DFT results

SevenNet-l3i5 (machine-learned potential) run on HgPSe3 [C2/m] (remark: doubtful: it includes the strain energy of another functional's geometry) finished: formation enthalpy = -0.10 eV atom⁻¹
SevenNet-l3i5 (machine-learned potential) run on tetragonal PdCoGaAl [No. 99] (remark: without LO-TO splitting) finished: ω_max(Γ) = 304 cm^-1
PET-OMat-S (machine-learned potential) run on orthorhombic Ta2W3 [No. 69], +1% uniaxial strain along [100] finished: cell volume per atom = 17.0 Å^3/atom
DFT-PBEsol run on orthorhombic MnFe2Ni3 [No. 47], +1.5% biaxial strain in the (100) plane finished: cell volume per atom = 10.9 Å^3/atom